{"compound": "an O vacancy with added N near the interface of amorphous Al2O3 on amorphous In3GaZn2O8", "system": "2.6 Å into the amorphous In3GaZn2O8 from interface 1", "method": "HISS", "remark": "one site in one model; the glass itself may hold the carrier; the defect moves or rebonds away from this site; includes a wider rearrangement of the stack; the same calculation in HSE06 missed its lab check", "thermodynamic transition level ε(+4/-1) relative to the valence band maximum of amorphous In3GaZn2O8 [eV]": 2.31}